DFT (r2SCAN) gives Rb2SrAs2O6 (C2/m) a nearest neighbours (As–O) of 1.68 Å, a nearest neighbours (Sr–O) of 2.48 Å and a nearest neighbours (Rb–O) of 2.99 Å. r²SCAN+rVV10 gives Na2CePaSe4 (P2/m) a nearest neighbours (Pa–Se) of 2.91 Å, a nearest neighbours (Ce–Se) of 2.98 Å and a nearest neighbours (Na–Se) of 2.99 Å. r²SCAN+rVV10 predicts that Tl5PaSe5 (C2/m) has a nearest neighbours (Pa–Se) of 2.70 Å and a nearest neighbours (Tl–Se) of 3.06 Å. DFT (r2SCAN) predicts that CaLa2Ag (Immm) has a nearest neighbours (La–Ag) of 3.20 Å and a nearest neighbours (Ca–Ag) of 3.32 Å. DFT (r2SCAN) gives Mn2Au6Al (P42/mnm) a nearest neighbours (Au–Al) of 2.64 Å and a nearest neighbours (Mn–Au) of 2.75 Å. r²SCAN+U+rVV10 gives SrMnInCl5 (C2/c) a nearest neighbours (Mn–Cl) of 2.38 Å, a nearest neighbours (Sr–Cl) of 2.80 Å and a nearest neighbours (In–Cl) of 2.88 Å. DFT (r2SCAN) gives SrIn(BO3)2 (R-3) a nearest neighbours (B–O) of 1.37 Å, a nearest neighbours (In–O) of 2.16 Å and a nearest neighbours (Sr–O) of 2.53 Å. DFT (r2SCAN) gives Sc2RhAl (Fm-3m) a nearest neighbours (Sc–Al) of 2.86 Å and a nearest neighbours (Sc–Rh) of 2.86 Å. r²SCAN+rVV10 predicts that NaLiPaI6 (P-31c) has a nearest neighbours (Li–I) of 2.99 Å, a nearest neighbours (Pa–I) of 3.03 Å and a nearest neighbours (Na–I) of 3.18 Å. DFT (r2SCAN) gives Sc2Cr4Ga3C3 (C2/c) a nearest neighbours (Cr–C) of 1.97 Å, a nearest neighbours (Sc–C) of 2.27 Å and a nearest neighbours (Ga–Ga) of 2.62 Å. DFT (r2SCAN) gives CrCoSi (Pnma) a nearest neighbours (Co–Si) of 2.24 Å and a nearest neighbours (Cr–Si) of 2.53 Å. DFT (r2SCAN) predicts that Ti5GaGe3 (P63/mcm) has a nearest neighbours (Ti–Ga) of 2.54 Å, a nearest neighbours (Ti–Ge) of 2.63 Å and a nearest neighbours (Ti–Ti) of 2.67 Å. DFT (r2SCAN) predicts that Sr2AgZn3 (Imm2) has a nearest neighbours (Zn–Zn) of 2.58 Å, a nearest neighbours (Ag–Zn) of 2.67 Å and a nearest neighbours (Sr–Zn) of 3.34 Å. DFT (r2SCAN) gives Sc2Rh5InSi2 (P4/mbm) a nearest neighbours (Rh–Si) of 2.36 Å, a nearest neighbours (Sc–Si) of 2.71 Å and a nearest neighbours (Rh–In) of 2.76 Å. DFT (r2SCAN) predicts that Gd(OH)S (P21/m) has a nearest neighbours (O–H) of 0.97 Å, a nearest neighbours (Gd–O) of 2.37 Å and a nearest neighbours (Gd–S) of 2.77 Å. DFT (r2SCAN) gives Ti12In3Ga (P4/mmm) a nearest neighbours (Ti–Ga) of 2.86 Å, a nearest neighbours (Ti–Ti) of 2.86 Å and a nearest neighbours (Ti–In) of 2.96 Å.